Simulation summary

NaInCr2O8 (space group C2/m) by SevenNet-l3i5 (machine-learned potential) (remark: without LO-TO splitting) → highest zone-center phonon 1029 cm-1
Cu6Hf2TiAs6 (space group P-31m) by PET-MAD-S 1.6 (machine-learned potential) → elastic constant C44 46.45 GPa, Poisson's ratio (Hill average) 0.295, longitudinal speed of sound in a polycrystal 4.703 km/s, transverse speed of sound in a polycrystal 2.534 km/s, elastic Debye temperature 330.4 K
AgAlTiSe4 (space group I-4) by hybrid DFT (HSE06) → lattice constant a 5.908 Å, lattice constant c 10.71 Å, density 4.431 g/cm³, mean distance to the nearest neighbour 2.432 Å
RbMnVF6 (space group P312), fixed KMnVF6 cell by hybrid DFT (HSE06) → magnetic moment 0.8 μB/atom